1. NbCoNi2 in Amm2: DFT (r2SCAN) states at the Fermi level 0.26 per eV per atom
2. MnAlIrO6 in P-31c: r2SCAN+U states at Fermi level with spin-orbit coupling 0.25 per eV per atom